Computed values

| compound | space group | system | theory | remark | volume per atom [A^3/atom] |
|---|---|---|---|---|---|
| AgZn2Ga | #160 | - | r2SCAN | - | 15.8 |
| GeSi8C | R3m | at 16 GPa | HSE06 | - | 16.2 |
| SrPtAgGe2 | I-4m2 | - | SevenNet-0 (machine-learned potential) | - | 21.3 |
| TlIn3H4Se4 | #1 | - | rVV10 | - | 25.2 |
| Hf2Ti2O | #123 | - | LAK | - | 16.8 |
| LaAuSn | #186 | +1% biaxial strain in the (0001) plane | PET-OMat-S (machine-learned potential) | - | 26.7 |
| Hg3MgSe2Te2 | #160 | - | HSE12 | - | 31.5 |
| Pd7Cd | Fm-3m | +2.4% uniaxial strain along [110] | HISS | doubtful | 15.4 |
| Ta3Ge2Sn | #156 | - | PBEsol | - | 20.6 |
| BaSr5Mg2Ag4 | I4/mmm | - | HSE06 | - | 33.8 |
| MgHfRuCu | #216 | - | LDA | - | 15.1 |
| GaIn3Sb3As | #25 | - | vdW-DF3-opt1 | - | 31.6 |